DFT results

Formula; Symmetry; Case; Method; Remark; Result
SnGaH5; Immm; -; DFT-HSE06; -; theoretical energy band gap 0.00 eV
Ti-Pt-Ni compound Ti₂Pt₃Ni₃; No. 47; -0.5% [010] uniaxial strain; EAM (force field); -; V/N 13.7 A^3/atom
Ca2SnPbAsP; P4mm; +3% biaxial strain in the (001) plane; DFT (LDA); -; average DOS within approximately ±0.2 eV of the Fermi level 0.266 states/eV per atom
zinc mercury sulfide Zn₅HgS₆; No. 1; lattice parameters set to Zn₅HgSe₆ values; DFT-PBEsol; -; median optical transition energy 5.614 eV
1T-VSe2; P-3m1; -; HSEsol; -; maximum spin magnetic moment on a single atom 1.400 μB
V4Cu5O12; C2/c; -; DFT-PBEsol; doubtful; V/N 10.1 A^3/atom
Pd-Au-In compound PdAuIn; No. 107; -2.25% [001] uniaxial strain; DFT-HSE06; -; "average DOS within approximately ±0.2 eV of the Fermi level 0.275 states/eV per atom; average band velocity magnitude at E_F 13.36 10⁵ m/s"
Ta-Pt-Al-In compound Ta₂Pt₂AlIn; No. 115; -; HISS; doubtful; m_h* (harmonic average over directions) 0.304 m_e